Compound; Space group; System; Theory; Result
Ni5RuGa6; Cmmm; 99Ru Mössbauer spectrum; r2SCAN; "δ(Ru) relative to metallic Ru -0.51 mm/s; quadrupole coupling eQV_zz at the Ru site -0.11 mm/s; EFG tensor eigenvalue Vzz for Ru -1.47 ×10²¹ V/m²; EFG asymmetry parameter η at the Ru site 0.72"
GaRhRuSi; F-43m; 99Ru nuclear gamma resonance (NGR) spectrum; r2SCAN; "δ(Ru) relative to metallic Ru -0.58 mm/s; quadrupole coupling eQV_zz at the Ru site 0.00 mm/s"
LaRuZn2; Pnma; 99Ru nuclear gamma resonance (NGR) spectrum; r2SCAN; "δ(Ru) relative to metallic Ru -0.22 mm/s; quadrupole coupling eQV_zz at the Ru site 1.33 mm/s; EFG tensor eigenvalue Vzz for Ru 17.1 ×10²¹ V/m²; EFG asymmetry parameter η at the Ru site 0.26"
Bi2NiO8Ru; Cmmm; 99Ru nuclear gamma resonance (NGR) spectrum; r2SCAN; "δ(Ru) relative to metallic Ru -0.15 mm/s; quadrupole coupling eQV_zz at the Ru site 0.78 mm/s; EFG tensor eigenvalue Vzz for Ru 10.1 ×10²¹ V/m²; EFG asymmetry parameter η at the Ru site 0.55"
Ru(CO)3(BF4)2·3H2O; R-3; 99Ru nuclear gamma resonance (NGR) spectrum; r2SCAN+rVV10; "δ(Ru) relative to metallic Ru -0.09 mm/s; quadrupole coupling eQV_zz at the Ru site 0.09 mm/s; EFG tensor eigenvalue Vzz for Ru 1.22 ×10²¹ V/m²; EFG asymmetry parameter η at the Ru site 0.00"
La6RuIr2Br3; C2/m; 99Ru Mössbauer spectrum; r2SCAN+rVV10; "δ(Ru) relative to metallic Ru 0.53 mm/s; quadrupole coupling eQV_zz at the Ru site -0.53 mm/s; EFG tensor eigenvalue Vzz for Ru -6.81 ×10²¹ V/m²; EFG asymmetry parameter η at the Ru site 0.07"
CuO4Ru; P2_1/c; 99Ru nuclear gamma resonance (NGR) spectrum; r2SCAN; "δ(Ru) relative to metallic Ru 0.19 mm/s; quadrupole coupling eQV_zz at the Ru site -0.95 mm/s; EFG tensor eigenvalue Vzz for Ru -12.3 ×10²¹ V/m²; EFG asymmetry parameter η at the Ru site 0.97"
Br2F6RuTl3; C2/m; 99Ru nuclear gamma resonance (NGR) spectrum; r2SCAN; "δ(Ru) relative to metallic Ru 0.00 mm/s; quadrupole coupling eQV_zz at the Ru site -0.21 mm/s; EFG tensor eigenvalue Vzz for Ru -2.65 ×10²¹ V/m²; EFG asymmetry parameter η at the Ru site 0.34"
Hf3MnRu2; P4/mmm; 99Ru nuclear gamma resonance (NGR) spectrum; r2SCAN; "δ(Ru) relative to metallic Ru -0.07 mm/s; quadrupole coupling eQV_zz at the Ru site 0.03 mm/s"
Cs2O12RuTe3; R-3m; 99Ru nuclear gamma resonance (NGR) spectrum; r2SCAN; "δ(Ru) relative to metallic Ru -0.23 mm/s; quadrupole coupling eQV_zz at the Ru site -1.19 mm/s; EFG tensor eigenvalue Vzz for Ru -15.4 ×10²¹ V/m²; EFG asymmetry parameter η at the Ru site 0.00"
BaRu2Xe5F22; Fmmm; 99Ru Mössbauer spectrum; r2SCAN; "δ(Ru) relative to metallic Ru 0.08 mm/s; quadrupole coupling eQV_zz at the Ru site 0.23 mm/s; EFG tensor eigenvalue Vzz for Ru 2.92 ×10²¹ V/m²; EFG asymmetry parameter η at the Ru site 0.02"
LaRu2YZn; Imm2; 99Ru nuclear gamma resonance (NGR) spectrum; r2SCAN; "δ(Ru) relative to metallic Ru 0.03 mm/s; quadrupole coupling eQV_zz at the Ru site -0.73 mm/s; EFG tensor eigenvalue Vzz for Ru -9.41 ×10²¹ V/m²; EFG asymmetry parameter η at the Ru site 0.46"
C19H20Ru; P-1; 99Ru nuclear gamma resonance (NGR) spectrum; r2SCAN+rVV10; "δ(Ru) relative to metallic Ru -0.54 mm/s; quadrupole coupling eQV_zz at the Ru site -0.63 mm/s; EFG tensor eigenvalue Vzz for Ru -8.20 ×10²¹ V/m²; EFG asymmetry parameter η at the Ru site 0.36"
Zr2MnRu; P4/mmm; 99Ru Mössbauer spectrum; r2SCAN; "δ(Ru) relative to metallic Ru 0.08 mm/s; quadrupole coupling eQV_zz at the Ru site -0.17 mm/s; EFG tensor eigenvalue Vzz for Ru -2.20 ×10²¹ V/m²; EFG asymmetry parameter η at the Ru site 0.00"
Ni5RuZn4; P4/mmm; 99Ru nuclear gamma resonance (NGR) spectrum; r2SCAN; "δ(Ru) relative to metallic Ru -0.01 mm/s; quadrupole coupling eQV_zz at the Ru site -0.09 mm/s; EFG tensor eigenvalue Vzz for Ru -1.10 ×10²¹ V/m²; EFG asymmetry parameter η at the Ru site 0.00"
La6NiRu2; C2/m; 99Ru nuclear gamma resonance (NGR) spectrum; r2SCAN; "δ(Ru) relative to metallic Ru 0.35 mm/s; quadrupole coupling eQV_zz at the Ru site -0.34 mm/s; EFG tensor eigenvalue Vzz for Ru -4.44 ×10²¹ V/m²; EFG asymmetry parameter η at the Ru site 0.48"
Ru2Sc3Si3; Cmcm; 99Ru nuclear gamma resonance (NGR) spectrum; r2SCAN; "δ(Ru) relative to metallic Ru -0.19 mm/s; quadrupole coupling eQV_zz at the Ru site -0.37 mm/s; EFG tensor eigenvalue Vzz for Ru -4.77 ×10²¹ V/m²; EFG asymmetry parameter η at the Ru site 0.52"
La2RuC4; Ibam; 99Ru Mössbauer spectrum; r2SCAN; "δ(Ru) relative to metallic Ru -0.24 mm/s; quadrupole coupling eQV_zz at the Ru site 0.77 mm/s; EFG tensor eigenvalue Vzz for Ru 9.95 ×10²¹ V/m²; EFG asymmetry parameter η at the Ru site 0.50"
NdRuSi; P4/nmm; 99Ru nuclear gamma resonance (NGR) spectrum; r2SCAN; "δ(Ru) relative to metallic Ru -0.25 mm/s; quadrupole coupling eQV_zz at the Ru site 0.41 mm/s; EFG tensor eigenvalue Vzz for Ru 5.25 ×10²¹ V/m²; EFG asymmetry parameter η at the Ru site 0.00"
LaRuZn4; Pmma; 99Ru nuclear gamma resonance (NGR) spectrum; r2SCAN; "δ(Ru) relative to metallic Ru -0.46 mm/s; quadrupole coupling eQV_zz at the Ru site 0.97 mm/s; EFG tensor eigenvalue Vzz for Ru 12.5 ×10²¹ V/m²; EFG asymmetry parameter η at the Ru site 0.64"
In3La2Ru; P6_3/mmc; 99Ru nuclear gamma resonance (NGR) spectrum; r2SCAN; "δ(Ru) relative to metallic Ru -0.56 mm/s; quadrupole coupling eQV_zz at the Ru site 0.33 mm/s; EFG tensor eigenvalue Vzz for Ru 4.28 ×10²¹ V/m²; EFG asymmetry parameter η at the Ru site 0.00"
B3Cu2Ir3Ru; Amm2; 99Ru nuclear gamma resonance (NGR) spectrum; r2SCAN; "δ(Ru) relative to metallic Ru -0.30 mm/s; quadrupole coupling eQV_zz at the Ru site -0.22 mm/s; EFG tensor eigenvalue Vzz for Ru -2.90 ×10²¹ V/m²; EFG asymmetry parameter η at the Ru site 0.72"
InPtRu2Sc4; R-3m; 99Ru nuclear gamma resonance (NGR) spectrum; r2SCAN; "δ(Ru) relative to metallic Ru -0.08 mm/s; quadrupole coupling eQV_zz at the Ru site -0.12 mm/s; EFG tensor eigenvalue Vzz for Ru -1.49 ×10²¹ V/m²; EFG asymmetry parameter η at the Ru site 0.00"
RuRh4Al5; P4/mmm; 99Ru Mössbauer spectrum; r2SCAN; "δ(Ru) relative to metallic Ru -0.41 mm/s; quadrupole coupling eQV_zz at the Ru site 0.40 mm/s; EFG tensor eigenvalue Vzz for Ru 5.18 ×10²¹ V/m²; EFG asymmetry parameter η at the Ru site 0.00"